NH<sub>2</sub>NH on (111)-oriented iridium with a preadsorbed MeCp density of 1.2 × 10¹⁴ cm⁻² (1.61 nm² cell) was studied in rev-vdW-DF2 (remark: this method missed its lab check on clean surfaces), where its formation energy (reference species: NH<sub>3</sub>(g), H<sub>2</sub>(g)) equals 0.68 eV.

Within HSE06, interstitial Cl in amorphous InGaZnO4 (at a site where it rests at charge -1 as a chloride ion, with Cl bonded to Ga at 2.50 Å, In at 2.66 Å, Zn at 2.77 Å, In at 2.96 Å, Fermi level at the conduction band minimum, against ½Cl2) (remark: a learned potential made the glass; not checked against measurements; one site in one model) is found to have a formation energy in charge state -1 of -0.74 eV.

C adatom on Rh(111) precovered with 6.0 CO per nm² (1.01 nm² cell) was studied in optB88-vdW//rev-vdW-DF2 (remark: the same calculation in rev-vdW-DF2 missed its lab check on clean surfaces), where its formation energy (reference species: CH<sub>4</sub>(g), H<sub>2</sub>(g)) equals 1.72 eV and its coverage-induced change in adsorption energy from the clean surface (positive if weaker) equals 0.25 eV.

HCOO adsorbed on CH<sub>2</sub>CHCH<sub>2</sub>-precovered Mo(110) with 2.7 CH<sub>2</sub>CHCH<sub>2</sub> per nm² (1.12 nm² cell) was studied in optB88-vdW//rev-vdW-DF2 (remark: the same calculation in rev-vdW-DF2 missed its lab check on clean surfaces), where its reaction energy to form it from the gases H<sub>2</sub>O, CH<sub>4</sub> and H<sub>2</sub> equals -0.24 eV and its coverage-induced change in adsorption energy from the clean surface (positive if weaker) equals 0.02 eV.